Computed values

When ScAl2N3 (I-4m2, No. 119) is calculated with PBEsol, the E_f is -1.49 eV atom⁻¹.